Calculated properties

[HSE] Al₃NiW₂ (#166), -4.5% uniaxial strain along [0001], other dimensions held: calculated VBM–CBM gap = 0.0 eV